Calculated properties

r2SCAN predicts that NaO2Rh (P6_3/mmc, no. 194) has a density ρ of 6.03 g cm⁻³, an E_hull (compound itself excluded from the hull) of 21 meV atom⁻¹ and a cohesive energy per atom of 4.38 eV/atom. r²SCAN+rVV10 predicts that GaH6LiSr (P-31c, no. 163) has a density ρ of 2.78 g cm⁻³, an E_hull (compound itself excluded from the hull) of 120 meV atom⁻¹ and a cohesive energy per atom of 2.55 eV/atom. r²SCAN+rVV10 gives H4Li2Pt (I4/mmm, no. 139) a density ρ of 5.46 g cm⁻³ and a cohesive energy per atom of 3.14 eV/atom. r²SCAN+rVV10 gives TaNbN2Cl2 (P21/m) a density ρ of 5.92 g cm⁻³, an E_hull (compound itself excluded from the hull) of 28 meV atom⁻¹, a cohesive energy per atom of 6.01 eV/atom and a DOS at the Fermi level of 0.14 per eV per atom. r²SCAN+rVV10 predicts that ScPS4 (P-1) has a density ρ of 2.57 g cm⁻³, an E_hull (compound itself excluded from the hull) of -49 meV atom⁻¹ and a cohesive energy per atom of 4.44 eV/atom. r2SCAN predicts that alpha-calcium pentafluoroaluminate has a density ρ of 2.95 g cm⁻³, an E_hull (compound itself excluded from the hull) of 5 meV atom⁻¹ and a cohesive energy per atom of 5.46 eV/atom. r2SCAN predicts that F20GaLu3Zr2 (P1, no. 1) has a density ρ of 4.45 g cm⁻³, an E_hull (compound itself excluded from the hull) of 48 meV atom⁻¹ and a cohesive energy per atom of 5.70 eV/atom. r2SCAN gives ReTcTi (P4/mmm, no. 123) a density ρ of 12.44 g cm⁻³, a cohesive energy per atom of 6.54 eV/atom and a DOS at the Fermi level of 0.533 per eV per atom.